Calculated properties

1. monoclinic HfO2 (space group P21/c), nearest-neighbor Si_Hf–Cu_i pair, charge 0, spin 1/2, about C1 symmetry, nucleus: Si with 3 O at 1.64 to 1.67 Å, 1 Cu at 2.16 Å and 1 Hf at 2.85 Å, part of the defect, 2.16 Å from the atom with the most spin: r²SCAN on HSE06 geometries atomic spin population (Voronoi partitioning) 0.285 electrons
2. α-quartz GeO2, nearest-neighbor F_O–Si_Ge pair, charge 0, spin 1/2, about C1 symmetry, nucleus: Si with 1 F at 1.60 Å and 3 O at 1.60 to 1.62 Å, part of the defect, 3.58 Å from the atom with the most spin: hybrid DFT (HSE06) (remark: this charge is never the stable one) atomic spin population (Voronoi partitioning) 0.001 electrons
3. hexagonal La2O3 (space group P-3m1), nearest-neighbor Al_La–F_O pair, charge 0, spin 1/2, on the O site with 6 La at a mean 2.73 Å, about C1 symmetry, nucleus: F with 5 La at 2.56 to 2.91 Å and 1 O at 2.94 Å, part of the defect, 2.72 Å from the atom with the most spin: PBEsol on HSE06 geometries (remark: the cell is far too small for this state) atomic spin population (Voronoi partitioning) 0.002 electrons
4. wurtzite AlN, nearest-neighbor C_N–Ca_Al pair, charge +1, spin 1/2, about Cs symmetry, nucleus: Ca with 3 N at 2.17 to 2.23 Å and 1 C at 2.31 Å, part of the defect, 2.23 Å from the atom with the most spin: hybrid DFT (HSE06) (remark: this charge is never the stable one) atomic spin population (Voronoi partitioning) 0.048 electrons, s-projected spin magnetization within the atom's PAW sphere 0.005 electrons, local p-channel spin population (PAW-sphere projection) 0.013 electrons, d contribution to the site's PAW-sphere spin magnetisation 0.033 electrons
5. beta-Si3N4, nearest-neighbor Ge_Si–P_Si pair, charge 0, spin 1/2, about C1 symmetry, nucleus: Si with 4 N at 1.72 to 1.74 Å, 5.93 Å from the atom with the most spin: DD-PBE0 on HSE06 geometries (remark: this charge is never the stable one) atomic spin population (Voronoi partitioning) 0.009 electrons
6. alpha-quartz SiO2, nearest-neighbor N_O–S_O pair, charge 0, spin 1/2, about C1 symmetry, nucleus: Si with 3 O at 1.61 to 1.62 Å and 1 N at 1.69 Å, 1.69 Å from the atom with the most spin: hybrid DFT (HSE06) atomic spin population (Voronoi partitioning) 0.008 electrons, s-projected spin magnetization within the atom's PAW sphere -0.004 electrons, local p-channel spin population (PAW-sphere projection) -0.005 electrons, d contribution to the site's PAW-sphere spin magnetisation 0.008 electrons
7. cubic GaP, nearest-neighbor Cd_Ga–Zn_Ga pair, charge -1, spin 1/2, about Cs symmetry, nucleus: Cd with 4 P at 2.48 to 2.55 Å, part of the defect, 2.55 Å from the atom with the most spin: DD-PBE0 on HSE06 geometries atomic spin population (Voronoi partitioning) 0.045 electrons
8. cubic Y2O3 (space group Ia-3), Bi on Y's site, charge +1, spin 1/2, on the Y site with 6 O at a mean 2.28 Å, about S6 symmetry, nucleus: Y with 6 O at 2.28 to 2.30 Å, 5.31 Å from the atom with the most spin, mean of 6 alike: DD-PBE0 on HSE06 geometries (remark: this charge is never the stable one) atomic spin population (Voronoi partitioning) 0.000 electrons
9. diamond-cubic Ge (space group Fd-3m), nearest-neighbor Bi_Ge–V_Ge pair, at the measured lattice, charge -2, spin 1/2, about Cs symmetry, nucleus: Bi with 4 Ge at 2.73 to 3.20 Å, part of the defect, 3.29 Å from the atom with the most spin: DD-PBE0 on HSE06 geometries (remark: probably depends on the cell's size; sensitive to the k-mesh) atomic spin population (Voronoi partitioning) 0.006 electrons
10. HfZrO4 (space group Pc), point defect S_O, polar orthorhombic phase, Hf and Zr in alternate (001) planes, charge +1, spin 1/2, on the O site with 2 Hf and 1 Zr at a mean 2.11 Å, about C1 symmetry, nucleus: O with 2 Hf at 2.07 to 2.20 Å and 1 Zr at 2.17 Å, 2.6 Å from the atom with the most spin: r²SCAN on HSE06 geometries (remark: this charge is never the stable one) atomic spin population (Voronoi partitioning) 0.108 electrons
11. zinc-blende GaAs (space group F-43m), Ga on As's site next to a vacancy of As, charge 0, spin 1/2, about C1 symmetry, nucleus: As with 4 Ga at 2.45 to 2.47 Å, 4.21 Å from the atom with the most spin: r²SCAN on HSE06 geometries atomic spin population (Voronoi partitioning) 0.024 electrons
12. zircon (ZrSiO4), nearest-neighbor F_O–La_Zr pair, charge +1, spin 1/2, about C1 symmetry, nucleus: F with 1 Si at 1.65 Å, 1 La at 2.41 Å and 1 Zr at 2.48 Å, part of the defect, 5.44 Å from the atom with the most spin: PBEsol on HSE06 geometries (remark: the defect's images may have set the spin's place) atomic spin population (Voronoi partitioning) 0.000 electrons
13. 4H-SiC (space group P63mc), Rh on Si's site, 4H polytype, charge 0, spin 1/2, on the hexagonal site of Si, about Cs symmetry, nucleus: Rh with 4 C at 1.98 to 2.06 Å, part of the defect and with the most spin: r²SCAN on HSE06 geometries atomic spin population (Voronoi partitioning) 0.396 electrons
14. anatase TiO2 (space group I41/amd), Cr on Ti's site, charge +1, spin 1/2, about Cs symmetry, nucleus: Ti with 6 O at 1.87 to 2.02 Å, 3.0 Å from the atom with the most spin, mean of 2 alike: DD-PBE0 on HSE06 geometries atomic spin population (Voronoi partitioning) 0.008 electrons
15. HfSiO4 (space group I41/amd), Mn on Hf's site, charge +2, spin 5/2, about Cs symmetry, nucleus: Si with 4 O at 1.60 to 1.66 Å, 2.64 Å from the atom with the most spin: DD-PBE0 on HSE06 geometries atomic spin population (Voronoi partitioning) 0.004 electrons
16. zinc-blende SiGe, point defect Ag_Si, an ordered alloy, charge -2, spin 1/2, about C1 symmetry, nucleus: Ge with 3 Si at 2.37 to 2.39 Å and 1 Ag at 2.49 Å, with the most spin: r²SCAN on HSE06 geometries atomic spin population (Voronoi partitioning) 0.241 electrons
17. diamond cubic Si (space group Fd-3m), In on Si's site next to Pt on Si's site, charge 0, spin 1/2, about Cs symmetry, nucleus: Si with 1 Pt at 2.32 Å and 3 Si at 2.34 to 2.39 Å, 4.02 Å from the atom with the most spin, mean of 2 alike: hybrid DFT (HSE06) atomic spin population (Voronoi partitioning) 0.068 electrons, s-projected spin magnetization within the atom's PAW sphere 0.003 electrons, local p-channel spin population (PAW-sphere projection) 0.018 electrons, d contribution to the site's PAW-sphere spin magnetisation 0.004 electrons
18. cubic C (space group Fd-3m), point defect Cd_C, charge -1, spin 1/2, about C3v symmetry, nucleus: C with 3 C at 1.49 Å and 1 Cd at 1.94 Å, with the most spin: r²SCAN on HSE06 geometries atomic spin population (Voronoi partitioning) 0.435 electrons
19. rutile SnO2 (space group P42/mnm), point defect Ni_Sn, charge +1, spin 1/2, about C2v symmetry, nucleus: Sn with 6 O at 2.05 to 2.09 Å, 3.63 Å from the atom with the most spin, mean of 2 alike: hybrid DFT (HSE06) atomic spin population (Voronoi partitioning) -0.001 electrons, s-projected spin magnetization within the atom's PAW sphere -0.001 electrons
20. zinc-blende InP (space group F-43m), N on P's site next to a vacancy of In, charge -2, spin 1/2, about Cs symmetry, nucleus: In with 4 P at 2.55 to 2.58 Å, 2.55 Å from the atom with the most spin: hybrid DFT (HSE06) atomic spin population (Voronoi partitioning) 0.003 electrons, s-projected spin magnetization within the atom's PAW sphere -0.004 electrons, local p-channel spin population (PAW-sphere projection) -0.007 electrons, d contribution to the site's PAW-sphere spin magnetisation 0.009 electrons
21. sapphire (Al2O3), nearest-neighbor Y_Al–Zr_Al pair, charge 0, spin 1/2, about C3 symmetry, nucleus: Zr with 6 O at 2.05 to 2.16 Å, part of the defect and with the most spin: DD-PBE0 on HSE06 geometries atomic spin population (Voronoi partitioning) 0.618 electrons
22. beta-Ga2O3, nearest-neighbor F_O–V_Ga pair, charge 0, spin 1, on the Ga site with 4 O at a mean 1.84 Å and the O site with 3 Ga at a mean 1.91 Å, about C1 symmetry, nucleus: F with 2 Ga at 1.95 to 1.97 Å, part of the defect, 7.39 Å from the atom with the most spin: hybrid DFT (HSE06) atomic spin population (Voronoi partitioning) 0.001 electrons, local p-channel spin population (PAW-sphere projection) 0.001 electrons
23. wurtzite GaN, nearest-neighbor B_Ga–Fe_Ga pair, charge 0, spin 5/2, about C1 symmetry, nucleus: Fe with 4 N at 1.95 to 2.02 Å, part of the defect and with the most spin: hybrid DFT (HSE06) atomic spin population (Voronoi partitioning) 4.138 electrons, s-projected spin magnetization within the atom's PAW sphere 0.017 electrons, local p-channel spin population (PAW-sphere projection) 0.090 electrons, d contribution to the site's PAW-sphere spin magnetisation 3.935 electrons
24. h-BN (space group P63/mmc), point defect Si_B, at the measured lattice, charge 0, spin 1/2, about C3v symmetry, nucleus: Si with 3 N at 1.69 Å, part of the defect and with the most spin: DD-PBE0 on HSE06 geometries atomic spin population (Voronoi partitioning) 0.582 electrons